Calculated properties

additional F atom in a-Ru$_{72}$B$_{28}$, averaged over structural models, ZPE neglected / DFT (r2SCAN) (remark: not checked against measurements; for H in metallic glasses such barriers are mostly above the measured ones; a learned potential made the glass) / activation energy of permeation (per atom, from F2 gas): 1.45 eV
additional C atom in a-Ru$_{72}$B$_{28}$, single amorphous cell, rate-limiting saddle of the minimum-barrier percolation path, nearby Ru at 1.87, 1.91, 1.96 and 2.22 Å, without ZPE correction / RPBE on rescaled r²SCAN geometries (remark: not checked against measurements; for H in metallic glasses such barriers are mostly above the measured ones; a learned potential made the glass) / activation energy of permeation (per atom, from diamond): 1.81 eV
an extra C atom in amorphous Ta50N32O18, in one cell, at the highest saddle of the easiest endless path, with nearby atoms N 1.46, Ta 2.15, Ta 2.17, Ta 2.26, Ta 2.27, Ta 2.60 Å away, without zero-point energy / DFT (r2SCAN) (remark: not checked against measurements; for H in metallic glasses such barriers are mostly above the measured ones; a learned potential made the glass) / activation energy of permeation (per atom, from diamond): 2.75 eV
an extra H atom in amorphous Ti42C17N41, in one cell, at the highest saddle of the easiest endless path, with nearby atoms C 1.11, Ti 1.81, C 1.85 Å away, without zero-point energy / PBEsol on rescaled r²SCAN geometries (remark: not checked against measurements; for H in metallic glasses such barriers are mostly above the measured ones; a learned potential made the glass) / activation energy of permeation (per atom, from H2 gas): 0.80 eV / activation energy of diffusion: 1.56 eV